formula	system	functional	remark	result
reaction of RuF5 with H2O2 to form Ru(OOH)F4 and HF in the gas phase	-	CCSD(T)//ωB97X-D3(BJ)	the same calculation in ωB97M-V missed its lab check on transition metals' reaction enthalpies	reaction enthalpy at 298 K -73.3 kJ/mol
homogeneous gas-phase protolytic reaction between SiCl(CH$_{3}$)$_{3}$ and HBr producing SiBr(CH$_{3}$)$_{3}$ and HCl	-	PW6B95-D3(BJ)//ωB97X-D3(BJ)	-	reaction enthalpy at 298 K 3.6 kJ/mol
exchange reaction WO(CH$_{3}$)$_{3}$Cl(g) + Al(CH$_{3}$)$_{3}$(g) → WO(CH$_{3}$)$_{4}$(g) + Al(CH$_{3}$)$_{2}$Cl(g)	-	ωB97M-V//ωB97X-D3(BJ)	not checked against measurements	reaction enthalpy at 298 K -10.2 kJ/mol; Gibbs energy of reaction at 100 °C and 1 bar -13.0 kJ/mol; Gibbs energy of reaction at 200 °C and 1 bar -13.7 kJ/mol; Gibbs energy of reaction at 300 °C and 1 bar -14.4 kJ/mol; Gibbs energy of reaction at 400 °C and 1 bar -15.1 kJ/mol
the gas-phase silylation IrCl(CO)3 + Si2Cl6 → Ir(SiCl3)(CO)3 + SiCl4	-	ωB97M-V//ωB97X-D3(BJ)	not checked against measurements	reaction enthalpy at 298 K -81.3 kJ/mol; Gibbs energy of reaction at 100 °C and 1 bar -78.7 kJ/mol; Gibbs energy of reaction at 200 °C and 1 bar -78.5 kJ/mol; Gibbs energy of reaction at 300 °C and 1 bar -78.4 kJ/mol; Gibbs energy of reaction at 400 °C and 1 bar -78.3 kJ/mol
homogeneous gas-phase protolytic reaction between Al(NH$_{2}$)$_{2}$Cl and NH$_{3}$ producing Al(NH$_{2}$)$_{3}$ and HCl	-	ωB97M-V//ωB97X-D3(BJ)	-	reaction enthalpy at 298 K 79.1 kJ/mol; Gibbs energy of reaction at 100 °C and 1 bar 80.3 kJ/mol; Gibbs energy of reaction at 200 °C and 1 bar 80.6 kJ/mol; Gibbs energy of reaction at 300 °C and 1 bar 80.8 kJ/mol; Gibbs energy of reaction at 400 °C and 1 bar 80.8 kJ/mol
gas-phase abstraction Si(CH3)3(N(CH3)2) + CF3 → Si(CH2)(CH3)2(N(CH3)2) + CHF3	-	CCSD(T)//ωB97X-D3(BJ)	-	reaction enthalpy at 298 K -25.7 kJ/mol
homogeneous gas-phase protolytic reaction between MoCl$_{3}$F$_{3}$ and HCl producing MoCl$_{4}$F$_{2}$ and HF	-	r2SCAN-D4//ωB97X-D3(BJ)	the same calculation in ωB97M-V missed its lab check on transition metals' reaction enthalpies	reaction enthalpy at 298 K 24.2 kJ/mol
the gas-phase protolysis Rh(OH)2Cl + H2O → Rh(OH)3 + HCl	-	CCSD(T)//ωB97X-D3(BJ)	the same calculation in ωB97M-V missed its lab check on transition metals' reaction enthalpies	reaction enthalpy at 298 K 50.2 kJ/mol
the gas-phase protolysis Pt(CH3)2Cp(OH) + H2O → Pt(CH3)Cp(OH)2 + CH4	-	CCSD(T)//ωB97X-D3(BJ)	the same calculation in ωB97M-V missed its lab check on transition metals' reaction enthalpies	reaction enthalpy at 298 K 35.4 kJ/mol
gas-phase ligand exchange Co(tmeda)Cl2 + SiH3N(CH3)2 → Co(N(CH3)2)(tmeda)Cl + SiH3Cl	tmeda: tetramethylethylenediamine	r2SCAN-D4//ωB97X-D3(BJ)	not checked against measurements	reaction enthalpy at 298 K 76.4 kJ/mol
the gas-phase abstraction Hf(CH3O)4 + O → Hf(CH3O)3(HCHO) + OH	-	r2SCAN-D4//ωB97X-D3(BJ)	the same calculation in ωB97M-V missed its lab check on transition metals' reaction enthalpies	reaction enthalpy at 298 K -62.0 kJ/mol
gas-phase protolysis NiCp(NO) + HCOOH → Ni(HCOO)(NO) + CpH	-	PW6B95-D3(BJ)//ωB97X-D3(BJ)	the same calculation in ωB97M-V missed its lab check on transition metals' reaction enthalpies; spin-contaminated	reaction enthalpy at 298 K 66.4 kJ/mol
gas-phase CH$_{3}$CH$_{2}$I oxidative addition to Rh(Me-amd)(CO)$_{2}$ (product Rh(Me-amd)(C$_{2}$H$_{5}$)I(CO)$_{2}$)	Me-amd: N,N'-dimethylacetamidinate	ωB97M-V//ωB97X-D3(BJ)	this method missed its lab check on transition metals' reaction enthalpies; a species has a lower, rearranged form; the path may end in a higher isomer of the product	reaction enthalpy at 298 K -53.0 kJ/mol; Gibbs energy of reaction at 100 °C and 1 bar 17.7 kJ/mol; Gibbs energy of reaction at 200 °C and 1 bar 37.1 kJ/mol; Gibbs energy of reaction at 300 °C and 1 bar 56.3 kJ/mol; Gibbs energy of reaction at 400 °C and 1 bar 75.4 kJ/mol
homogeneous gas-phase protolytic reaction between SiF$_{4}$ and CH$_{3}$C(O)OH producing SiF$_{3}$OC(CH$_{3}$)(O) and HF	-	ωB97M-V//ωB97X-D3(BJ)	-	reaction enthalpy at 298 K 48.9 kJ/mol; Gibbs energy of reaction at 100 °C and 1 bar 52.7 kJ/mol; Gibbs energy of reaction at 200 °C and 1 bar 53.9 kJ/mol; Gibbs energy of reaction at 300 °C and 1 bar 55.0 kJ/mol; Gibbs energy of reaction at 400 °C and 1 bar 56.1 kJ/mol
the gas-phase ligand exchange SiH2(CH3)2 + SiH4 → SiH3CH3 + SiH3CH3	-	ωB97M-V//ωB97X-D3(BJ)	not checked against measurements	reaction enthalpy at 298 K 2.6 kJ/mol; Gibbs energy of reaction at 100 °C and 1 bar -0.8 kJ/mol; Gibbs energy of reaction at 200 °C and 1 bar -1.8 kJ/mol; Gibbs energy of reaction at 300 °C and 1 bar -2.7 kJ/mol; Gibbs energy of reaction at 400 °C and 1 bar -3.6 kJ/mol
exchange reaction Mo(CH$_{3}$)Cl$_{4}$(g) + Al(CH$_{3}$)$_{3}$(g) → Mo(CH$_{3}$)$_{2}$Cl$_{3}$(g) + Al(CH$_{3}$)$_{2}$Cl(g)	-	PW6B95-D3(BJ)//ωB97X-D3(BJ)	not checked against measurements	reaction enthalpy at 298 K -83.6 kJ/mol
insertion InF$_{3}$(g) + SiHCl(g) → In(SiHClF)F$_{2}$(g)	-	r2SCAN-D4//ωB97X-D3(BJ)	-	reaction enthalpy at 298 K -343.5 kJ/mol
gas-phase reaction Mo(CO)5 + C6H5OH → MoH(OC6H5)(CO)5	second reactant: a molecular model of a phenolic hydroxyl; surface modeled: an oxidised carbon mask, or a resist	r2SCAN-D4//ωB97X-D3(BJ)	not checked against measurements; the path may end in a higher isomer of the product	reaction enthalpy at 298 K 4.1 kJ/mol
insertion AlH(CH$_{3}$)$_{2}$(g) + GeH$_{2}$(g) → Al(GeH$_{3}$)(CH$_{3}$)$_{2}$(g)	-	PBE0-D3(BJ)//ωB97X-D3(BJ)	-	reaction enthalpy at 298 K -201.9 kJ/mol
gas-phase abstraction Rh(EtCp)(cod) + CH3 → Rh(cyclo[C(CHCH3)CHCHCHCH])(cod) + CH4	cod: 1,5-cyclooctadiene	PBE0-D3(BJ)//ωB97X-D3(BJ)	the same calculation in ωB97M-V missed its lab check on transition metals' reaction enthalpies	reaction enthalpy at 298 K -73.2 kJ/mol
gas-phase protolysis MoH2Cp2 + CH3CH2OH → MoH(CH3CH2O)Cp2 + H2	-	ωB97M-V//ωB97X-D3(BJ)	this method missed its lab check on transition metals' reaction enthalpies	reaction enthalpy at 298 K 27.1 kJ/mol; Gibbs energy of reaction at 100 °C and 1 bar 47.9 kJ/mol; Gibbs energy of reaction at 200 °C and 1 bar 53.7 kJ/mol; Gibbs energy of reaction at 300 °C and 1 bar 59.4 kJ/mol; Gibbs energy of reaction at 400 °C and 1 bar 64.9 kJ/mol
homogeneous gas reaction in which Ir(CH$_{2}$CHCH$_{2}$)(CO)$_{3}$ oxidatively adds SiH$_{2}$Cl$_{2}$ to afford IrH(CH$_{2}$CHCH$_{2}$)(SiHCl$_{2}$)(CO)$_{3}$	-	PBE0-D3(BJ)//ωB97X-D3(BJ)	the same calculation in ωB97M-V missed its lab check on transition metals' reaction enthalpies	reaction enthalpy at 298 K -58.1 kJ/mol
ScCl$_{2}$ + GeH$_{3}$Cl abstraction channel of the gas-phase ScCl$_{3}$ + GeH$_{3}$ reaction	-	PBE0-D3(BJ)//ωB97X-D3(BJ)	the same calculation in ωB97M-V missed its lab check on transition metals' reaction enthalpies	reaction enthalpy at 298 K 93.1 kJ/mol
the gas-phase protolysis Ti(CH3O)3F + CH3OH → Ti(CH3O)4 + HF	-	PW6B95-D3(BJ)//ωB97X-D3(BJ)	the same calculation in ωB97M-V missed its lab check on transition metals' reaction enthalpies	reaction enthalpy at 298 K 47.0 kJ/mol
gas-phase F/N(CH$_{3}$)$_{2}$ exchange between MoF$_{5}$ and Al(N(CH$_{3}$)$_{2}$)3 yielding Mo(N(CH$_{3}$)$_{2}$)F$_{4}$ and Al(N(CH$_{3}$)$_{2}$)2F	-	PW6B95-D3(BJ)//ωB97X-D3(BJ)	not checked against measurements	reaction enthalpy at 298 K -159.8 kJ/mol
gas-phase protolysis Pt(MeCp)(CH3)2Cl + HCl → Pt(MeCp)(CH3)Cl2 + CH4	-	PBE0-D3(BJ)//ωB97X-D3(BJ)	the same calculation in ωB97M-V missed its lab check on transition metals' reaction enthalpies	reaction enthalpy at 298 K -53.5 kJ/mol
reaction of RuCl4 with HI to form RuCl3I and HCl in the gas phase	-	CCSD(T)//ωB97X-D3(BJ)	the same calculation in ωB97M-V missed its lab check on transition metals' reaction enthalpies; a ground state's spin is unsure	reaction enthalpy at 298 K -48.9 kJ/mol
gas-phase insertion WH2Cp2 + GeH2 → WH(GeH3)Cp2	-	PBE0-D3(BJ)//ωB97X-D3(BJ)	the same calculation in ωB97M-V missed its lab check on transition metals' reaction enthalpies	reaction enthalpy at 298 K -214.8 kJ/mol
the gas-phase ligand exchange MoH2Cp2 + Al(N(CH3)2)3 → MoH(N(CH3)2)Cp2 + AlH(N(CH3)2)2	-	ωB97M-V//ωB97X-D3(BJ)	not checked against measurements	reaction enthalpy at 298 K 120.2 kJ/mol; Gibbs energy of reaction at 100 °C and 1 bar 114.3 kJ/mol; Gibbs energy of reaction at 200 °C and 1 bar 112.4 kJ/mol; Gibbs energy of reaction at 300 °C and 1 bar 110.5 kJ/mol; Gibbs energy of reaction at 400 °C and 1 bar 108.4 kJ/mol
the gas-phase ligand exchange SiH(N(CH3)2)3 + Al(CH3)3 → SiH(CH3)(N(CH3)2)2 + Al(N(CH3)2)(CH3)2	-	PBE0-D3(BJ)//ωB97X-D3(BJ)	not checked against measurements	reaction enthalpy at 298 K -28.2 kJ/mol
exchange reaction NbF$_{5}$(g) + Ga(CH$_{3}$)$_{3}$(g) → Nb(CH$_{3}$)F$_{4}$(g) + Ga(CH$_{3}$)$_{2}$F(g)	-	ωB97M-V//ωB97X-D3(BJ)	not checked against measurements	reaction enthalpy at 298 K 27.2 kJ/mol; Gibbs energy of reaction at 100 °C and 1 bar 19.9 kJ/mol; Gibbs energy of reaction at 200 °C and 1 bar 17.8 kJ/mol; Gibbs energy of reaction at 300 °C and 1 bar 15.7 kJ/mol; Gibbs energy of reaction at 400 °C and 1 bar 13.6 kJ/mol
gas-phase addition of SiH$_{2}$Cl$_{2}$ onto Nb((CH$_{3}$)$_{3}$CN)(N(CH$_{3}$)$_{2}$)3, yielding the adduct Nb(SiH$_{2}$ClNC(CH$_{3}$)$_{3}$)(N(CH$_{3}$)$_{2}$)3Cl	-	r2SCAN-D4//ωB97X-D3(BJ)	not checked against measurements	reaction enthalpy at 298 K -86.2 kJ/mol